DFT results

formula & case & method & remark & result \\
\hline
amorphous SiO2 film surface with an areal OH density of 4.1/nm² & reaction RuCpEt(CO)2 → Ru(C5H5)Et(CO)* + CO (RuCpEt(CO)2 = dicarbonyl(cyclopentadienyl)(ethyl)ruthenium) at a full inhibitor layer of (dimethylamino)trimethylsilane (bound by SiMe3(NMe2) + H* → SiC3H9* + C2H7N; 2.8 per nm²), less one molecule per cell,, supercell area 1.45 nm², p_gas = 10 Pa & transition-state theory on optB88-vdW//r²SCAN+rVV10 & not checked against measurements; one patch of a glass that a learned potential made; the slab has a lower form; with estimated vibrations & lg(r_net / s⁻¹) per site, competing pathways excluded, T = 150 °C -17.6; lg(r_net / s⁻¹) per site, competing pathways excluded, T = 250 °C -14.4; lg(r_net / s⁻¹) per site, competing pathways excluded, T = 350 °C -12.2 \\
amorphous HfO2 film surface with an areal OH density of 6.7/nm² & reaction O-[C6H11]* + Ru(EtCp)2 → O-Ru(EtCp)* + [C6H11]EtCp (Ru(EtCp)2 = bis(ethylcyclopentadienyl)ruthenium) at a full inhibitor layer of 3-hexyne (bound by hexyne + H* → C6H11*; 2.5 per nm²), supercell area 1.19 nm², p_gas = 10 Pa & transition-state theory on r²SCAN+rVV10 & not checked against measurements; an unconfirmed saddle; one patch of a glass that a learned potential made; the separated products may be too high; with estimated vibrations & lg(r_net / s⁻¹) per site, competing pathways excluded, T = 150 °C -36.4; lg(r_net / s⁻¹) per site, competing pathways excluded, T = 250 °C -29.8; lg(r_net / s⁻¹) per site, competing pathways excluded, T = 350 °C -25.3 \\
amorphous Al2O3 with 7.2 OH per nm² & reaction OH* + PhSH → SPh* + H2O (PhSH = benzenethiol), 1.11 nm² cell, gas at 10 Pa & transition-state theory on r²SCAN+rVV10 & this method missed its lab check on sticking probabilities; a lower path may exist; one patch of a glass that a learned potential made; the slab has a lower form & lg(r_net / s⁻¹) per site, competing pathways excluded, T = 150 °C 0.0; lg(r_net / s⁻¹) per site, competing pathways excluded, T = 250 °C -0.4; lg(r_net / s⁻¹) per site, competing pathways excluded, T = 350 °C -0.7; lg(r_net / s⁻¹) per site, competing pathways excluded, T = 450 °C -0.9 \\
amorphous Si3N4 surface with 4.3 NH2 nm⁻² and 4.3 NH nm⁻² & reaction N-H* + MoO2Cl2 → N-MoO2Cl* + HCl at a full inhibitor layer of 2,2,6,6-tetramethyl-3,5-heptanedione (enol) (bound by Hthd + NH2* → C11H19O2* + NH3; 1.7 per nm²), less one molecule per cell,, supercell area 1.16 nm², p_gas = 10 Pa & transition-state theory on HSE06-D3(BJ)//r²SCAN+rVV10 & not checked against measurements; its edge-sharing tetrahedra may be unusually reactive; one patch of a glass that a learned potential made; the reference layer relaxed to a lower form; the slab has a lower form; with estimated vibrations & lg(r_net / s⁻¹) per site, competing pathways excluded, T = 250 °C 2.5; lg(r_net / s⁻¹) per site, competing pathways excluded, T = 400 °C 2.1; lg(r_net / s⁻¹) per site, competing pathways excluded, T = 550 °C 1.7 \\
bare TiN(100) & reaction [C4H9S]* + Ru(C6H6)(chd) → [C4H9S]Ru(C6H6)* + chd (Ru(C6H6)(chd) = (benzene)(1,3-cyclohexadiene)ruthenium) at a full inhibitor layer of butanethiol (bound by BuSH → C4H9S* + ½ H2; 5.6 per nm²), 1.78 nm² cell, gas at 10 Pa & transition-state theory on optB88-vdW//r²SCAN+rVV10 & not checked against measurements; from a constrained structure, not a true saddle; its electronic state is in doubt; the final products' energy is unknown; the reference layer relaxed to a lower form; with estimated vibrations & lg(r_net / s⁻¹) per site, competing pathways excluded, T = 150 °C -62.3; lg(r_net / s⁻¹) per site, competing pathways excluded, T = 250 °C -50.6; lg(r_net / s⁻¹) per site, competing pathways excluded, T = 350 °C -42.6 \\
pristine Mo(110) & reaction AlMe2(OiPr) → AlMe2* + OiPr* (AlMe2(OiPr) = isopropoxodimethylaluminium), supercell area 1.12 nm², p_gas = 10 Pa & transition-state theory on r²SCAN+rVV10 & this method missed its lab check on sticking probabilities; a lower path may exist; other bonds change too; the product can fall back, so it assumes a further step that takes 1 s; with estimated vibrations & lg(r_net / s⁻¹) per site, competing pathways excluded, T = 150 °C -0.1; lg(r_net / s⁻¹) per site, competing pathways excluded, T = 250 °C -0.1; lg(r_net / s⁻¹) per site, competing pathways excluded, T = 350 °C -0.1; lg(r_net / s⁻¹) per site, competing pathways excluded, T = 450 °C 0.0 \\
bare Co(0001) & reaction H2 → H* + H*, 0.84 nm² cell, gas at 10 Pa & transition-state theory on optB88-vdW//r²SCAN+rVV10 & r2SCAN+rVV10 missed its lab check on barriers; assumes that the H is carried off & lg(r_net / s⁻¹) per site, competing pathways excluded, T = 150 °C 5.1; lg(r_net / s⁻¹) per site, competing pathways excluded, T = 250 °C 5.0; lg(r_net / s⁻¹) per site, competing pathways excluded, T = 350 °C 4.9; lg(r_net / s⁻¹) per site, competing pathways excluded, T = 450 °C 4.8 \\
pristine Cu(111) & reaction RuCpEt(CO)2 → Ru(C5H5)(CO)2* + Et* (RuCpEt(CO)2 = dicarbonyl(cyclopentadienyl)(ethyl)ruthenium), supercell area 0.88 nm², p_gas = 10 Pa & transition-state theory on rev-vdW-DF2//r²SCAN+rVV10 & this method missed its lab check on sticking probabilities; a lower path may exist; the saddle may be that of another motion; with estimated vibrations & lg(r_net / s⁻¹) per site, competing pathways excluded, T = 150 °C -6.2; lg(r_net / s⁻¹) per site, competing pathways excluded, T = 250 °C -5.4; lg(r_net / s⁻¹) per site, competing pathways excluded, T = 350 °C -5.4; lg(r_net / s⁻¹) per site, competing pathways excluded, T = 450 °C -6.4 \\
pristine Ru(0001) & reaction [C7H5O]* + Hf(NMe2)4 → NMe2* + [C7H5O]Hf(NMe2)3* (Hf(NMe2)4 = tetrakis(dimethylamido)hafnium) at a full inhibitor layer of benzaldehyde (bound by benzaldehyde → C7H5O* + ½ H2; 2.5 per nm²), supercell area 1.57 nm², p_gas = 10 Pa & transition-state theory on optB88-vdW//r²SCAN+rVV10 & not checked against measurements; from a constrained structure, not a true saddle; the final products' energy is unknown; with estimated vibrations & lg(r_net / s⁻¹) per site, competing pathways excluded, T = 150 °C -21.3; lg(r_net / s⁻¹) per site, competing pathways excluded, T = 250 °C -18.5; lg(r_net / s⁻¹) per site, competing pathways excluded, T = 350 °C -16.6 \\
hydroxylated monoclinic ZrO2(-111), with 4.5 bridging OH per nm² & reaction O-H* + HfCl4 → O-HfCl3* + HCl at a full inhibitor layer of ethanol (bound by EtOH + OH* → C2H5O* + H2O; 4.5 per nm²), less one molecule per cell,, 1.33 nm² cell, gas at 10 Pa & transition-state theory on HSE06-D3(BJ)//r²SCAN+rVV10 & not checked against measurements; from a constrained structure, not a true saddle; the true top may be higher; with estimated vibrations & lg(r_net / s⁻¹) per site, competing pathways excluded, T = 150 °C 4.1; lg(r_net / s⁻¹) per site, competing pathways excluded, T = 250 °C 4.1; lg(r_net / s⁻¹) per site, competing pathways excluded, T = 350 °C 4.1 \\
amorphous Ta2O5 with 4.7 OH per nm² & reaction AcOH* → AcOH at a full inhibitor layer of acetic acid (bound by AcOH + OH* → C2H3O2* + H2O; 3.9 per nm²), 1.27 nm² cell & transition-state theory on r²SCAN+rVV10 & this method missed its lab check on layers' densities and losses; an unconfirmed saddle; one patch of a glass that a learned potential made; the loss may only thin the layer; the saddle may be that of another motion; the slab has a lower form; with estimated vibrations & lg(r_net / s⁻¹) per site, competing pathways excluded, T = 150 °C 1.1; lg(r_net / s⁻¹) per site, competing pathways excluded, T = 250 °C 3.5; lg(r_net / s⁻¹) per site, competing pathways excluded, T = 350 °C 5.1; lg(r_net / s⁻¹) per site, competing pathways excluded, T = 450 °C 6.3 \\
CoSi2(111) terminating in a Si-Co-Si sandwich layer, without adsorbates & reaction Hf(NMe2)4 → Hf(NMe2)3* + NMe2* (Hf(NMe2)4 = tetrakis(dimethylamido)hafnium), supercell area 1.10 nm², p_gas = 10 Pa & transition-state theory on optB88-vdW//r²SCAN+rVV10 & r2SCAN+rVV10 missed its lab check on sticking probabilities; crowded by its periodic images; the product can fall back, so it assumes a further step that takes 1 s & lg(r_net / s⁻¹) per site, competing pathways excluded, T = 150 °C -3.4; lg(r_net / s⁻¹) per site, competing pathways excluded, T = 250 °C -2.7; lg(r_net / s⁻¹) per site, competing pathways excluded, T = 350 °C -2.3; lg(r_net / s⁻¹) per site, competing pathways excluded, T = 450 °C -2.8 \\
Cu2O(100) with a bridging OH density of 5.6 nm⁻², as a model of the native oxide on Cu & reaction O-H* + Zr(NMe2)4 → O-Zr(NMe2)3* + HNMe2 (Zr(NMe2)4 = tetrakis(dimethylamido)zirconium), supercell area 1.43 nm², p_gas = 10 Pa & transition-state theory on r²SCAN+rVV10 & this method missed its lab check on sticking probabilities; a higher saddle may lie on the way; an upper limit; includes a rearrangement of the surface; no saddle was found & lg(r_net / s⁻¹) per site, competing pathways excluded, T = 150 °C 4.2; lg(r_net / s⁻¹) per site, competing pathways excluded, T = 250 °C 4.1; lg(r_net / s⁻¹) per site, competing pathways excluded, T = 350 °C 4.1; lg(r_net / s⁻¹) per site, competing pathways excluded, T = 450 °C 4.1 \\
amorphous TiO2 with 4.1 OH per nm² & reaction [C2H5O]* + MoO2Cl2 → Cl* + [C2H5O]MoO2Cl at a full inhibitor layer of ethanol (bound by EtOH + OH* → C2H5O* + H2O; 4.1 per nm²), 1.46 nm² cell, gas at 10 Pa & transition-state theory on r²SCAN+rVV10 & not checked against measurements; in the adsorbed product the ligand only bridges to the surface; no saddle was found; one patch of a glass that a learned potential made; the products lie above the transition state; with estimated vibrations & lg(r_net / s⁻¹) per site, competing pathways excluded, T = 250 °C 4.2; lg(r_net / s⁻¹) per site, competing pathways excluded, T = 400 °C 4.1; lg(r_net / s⁻¹) per site, competing pathways excluded, T = 550 °C 4.1 \\
Si(110) covered by a monolayer of hydrogen (one atom bound to each uppermost Si) & reaction Si-H* + Si2H6 → Si-SiH3* + SiH4, supercell area 1.25 nm², p_gas = 10 Pa & transition-state theory on rev-vdW-DF2//r²SCAN+rVV10 & this method missed its lab check on sticking probabilities & lg(r_net / s⁻¹) per site, competing pathways excluded, T = 150 °C -24.2; lg(r_net / s⁻¹) per site, competing pathways excluded, T = 250 °C -19.5; lg(r_net / s⁻¹) per site, competing pathways excluded, T = 350 °C -16.2; lg(r_net / s⁻¹) per site, competing pathways excluded, T = 450 °C -13.8 \\
amorphous Si2N2O substrate exposing 1.7 NH2, 3.4 OH and 3.4 NH sites per square nanometer & reaction AsH3 → AsH2* + H* (with the H going to the surface's N or O, opening one of the surface's Si-N bonds), supercell area 1.18 nm², p_gas = 10 Pa & transition-state theory on optB88-vdW//r²SCAN+rVV10 & r2SCAN+rVV10 missed its lab check on sticking probabilities; its edge-sharing tetrahedra may be unusually reactive; one patch of a glass that a learned potential made; the product can fall back, so it assumes a further step that takes 1 s; the slab has a lower form & lg(r_net / s⁻¹) per site, competing pathways excluded, T = 150 °C -17.6; lg(r_net / s⁻¹) per site, competing pathways excluded, T = 250 °C -14.1; lg(r_net / s⁻¹) per site, competing pathways excluded, T = 350 °C -11.8; lg(r_net / s⁻¹) per site, competing pathways excluded, T = 450 °C -11.4 \\
amorphous InGaZnO4 with 6.9 OH per nm² & reaction [C6H6N]* + HfCl4 → Cl* + [C6H6N]HfCl3 at a full inhibitor layer of aniline (bound by aniline + OH* → C6H6N* + H2O; 4.3 per nm²), less one molecule per cell,, 1.16 nm² cell, gas at 10 Pa & transition-state theory on HSE06-D3(BJ)//r²SCAN+rVV10 & not checked against measurements; from a constrained structure, not a true saddle; one patch of a glass that a learned potential made; the separated products may be too high; the slab has a lower form; with estimated vibrations & lg(r_net / s⁻¹) per site, competing pathways excluded, T = 150 °C -1.9; lg(r_net / s⁻¹) per site, competing pathways excluded, T = 250 °C 0.8; lg(r_net / s⁻¹) per site, competing pathways excluded, T = 350 °C 1.3 \\
bare W(110) & reaction Hf(NMe2)4 → Hf(NMe2)3* + NMe2* (Hf(NMe2)4 = tetrakis(dimethylamido)hafnium) at a full inhibitor layer of trimethoxy(propyl)silane (bound by Si(nPr)(OMe)3 → SiC5H13O2* + CH2O* + ½ H2; 2.0 per nm²), 1.48 nm² cell, gas at 10 Pa & transition-state theory on rev-vdW-DF2//r²SCAN+rVV10 & not checked against measurements; the inhibitors move aside, over an unknown barrier; the product can fall back, so it assumes a further step that takes 1 s; with estimated vibrations & lg(r_net / s⁻¹) per site, competing pathways excluded, T = 150 °C -21.9; lg(r_net / s⁻¹) per site, competing pathways excluded, T = 250 °C -21.5; lg(r_net / s⁻¹) per site, competing pathways excluded, T = 350 °C -21.1 \\
clean C54-TiSi2(001) surface & reaction Hf(NMe2)4 → Hf(NMe2)3* + NMe2* (Hf(NMe2)4 = tetrakis(dimethylamido)hafnium) at a full inhibitor layer of acetylacetone (enol) (bound by Hacac → C5H7O2* + H*; 2.6 per nm²), supercell area 1.57 nm², p_gas = 10 Pa & transition-state theory on optB88-vdW//r²SCAN+rVV10 & not checked against measurements; no saddle was found; the product can fall back, so it assumes a further step that takes 1 s; the products lie above the transition state; the slab has a lower form; with estimated vibrations & lg(r_net / s⁻¹) per site, competing pathways excluded, T = 150 °C -45.7; lg(r_net / s⁻¹) per site, competing pathways excluded, T = 250 °C -40.6; lg(r_net / s⁻¹) per site, competing pathways excluded, T = 350 °C -37.1 \\
native oxide of tungsten, modeled as amorphous WO3 with 4.1 OH per nm² & reaction C4H9S* → C4H8 + S* + H* at a full inhibitor layer of butanethiol (bound by BuSH + OH* → C4H9S* + H2O; 4.1 per nm²), in-plane cell area 1.46 nm² & transition-state theory on optB88-vdW//r²SCAN+rVV10 & r2SCAN+rVV10 missed its lab check on layers' densities and losses; one patch of a glass that a learned potential made; the loss may only thin the layer & lg(r_net / s⁻¹) per site, competing pathways excluded, T = 150 °C -6.0; lg(r_net / s⁻¹) per site, competing pathways excluded, T = 250 °C -2.4; lg(r_net / s⁻¹) per site, competing pathways excluded, T = 350 °C 0.0; lg(r_net / s⁻¹) per site, competing pathways excluded, T = 450 °C 1.8 \\